Simulation summary

| Crystal | Symmetry | Case | Method | Mean initial-state S 2p3/2 core-level binding energy [eV] | Largest initial-state S 2p3/2 core-level shift between any two sites [eV] |
|---|---|---|---|---|---|
| Tl6Ti2O6S | C2/m | element: S | r2SCAN, initial state alone | 159.72 | 0.00 |